Calculated properties

According to r2SCAN+rVV10, KCdAsCl6 (P312) has an arsenic electric field gradient (Vzz) of 0.123 ×10²¹ V/m², an asymmetry parameter η of the As EFG tensor of 0.00, an As NQCC (absolute value) of 0.926 MHz, a highest As NQR frequency of 0.463 MHz, a chlorine electric field gradient (Vzz) of 11.1 ×10²¹ V/m² and an asymmetry parameter η of the Cl EFG tensor of 0.90.

According to r2SCAN meta-GGA, Na₅NbO₅ (#15) has a niobium electric field gradient (Vzz) of 9.96 ×10²¹ V/m², an asymmetry parameter η of the Nb EFG tensor of 0.50, a Nb NQCC (absolute value) of 77.1 MHz and a highest Nb NQR frequency of 12.6 MHz.

According to r2SCAN+rVV10, CsPbScTe₃ (#11) has a cesium electric field gradient (Vzz) of -6.31 ×10²¹ V/m², an asymmetry parameter η of the Cs EFG tensor of 0.14, a Cs NQCC (absolute value) of 0.523 MHz, a highest Cs NQR frequency of 0.112 MHz, a lead electric field gradient (Vzz) of -8.19 ×10²¹ V/m² and an asymmetry parameter η of the Pb EFG tensor of 0.37.

At the r2SCAN+rVV10 level, F₁₀NbP (#2) shows a niobium electric field gradient (Vzz) of -12.7 ×10²¹ V/m², an asymmetry parameter η of the Nb EFG tensor of 0.22, a Nb NQCC (absolute value) of 98.5 MHz, a highest Nb NQR frequency of 16.4 MHz, a phosphorus electric field gradient (Vzz) of -3.22 ×10²¹ V/m² and an asymmetry parameter η of the P EFG tensor of 0.56.

According to r2SCAN meta-GGA, CaCoLa₂ (#166) has a calcium electric field gradient (Vzz) of 0.11 ×10²¹ V/m², an asymmetry parameter η of the Ca EFG tensor of 0.00, a Ca NQCC (absolute value) of 0.106 MHz, a highest Ca NQR frequency of 0.023 MHz, a lanthanum electric field gradient (Vzz) of -1.08 ×10²¹ V/m² and an asymmetry parameter η of the La EFG tensor of 0.00.

According to r2SCAN meta-GGA, CFe₂Ga₂Y₂ (#12) has an yttrium electric field gradient (Vzz) of -3.18 ×10²¹ V/m², an asymmetry parameter η of the Y EFG tensor of 0.82, an iron electric field gradient (Vzz) of -4.73 ×10²¹ V/m², an asymmetry parameter η of the Fe EFG tensor of 0.21, a gallium electric field gradient (Vzz) of -3.74 ×10²¹ V/m² and an asymmetry parameter η of the Ga EFG tensor of 0.15.

According to r2SCAN+rVV10, Fr₂NbNiS₄ (#70) has a niobium electric field gradient (Vzz) of -7.98 ×10²¹ V/m², an asymmetry parameter η of the Nb EFG tensor of 0.30, a Nb NQCC (absolute value) of 61.7 MHz, a highest Nb NQR frequency of 10.2 MHz, a sulfur electric field gradient (Vzz) of 4.19 ×10²¹ V/m² and an asymmetry parameter η of the S EFG tensor of 0.01.

According to r2SCAN meta-GGA, Ga₂HfZr (#109) has a hafnium electric field gradient (Vzz) of -5.90 ×10²¹ V/m², an asymmetry parameter η of the Hf EFG tensor of 0.11, a Hf NQCC (absolute value) of 481 MHz, a highest Hf NQR frequency of 103 MHz, a zirconium electric field gradient (Vzz) of -1.87 ×10²¹ V/m² and an asymmetry parameter η of the Zr EFG tensor of 0.34.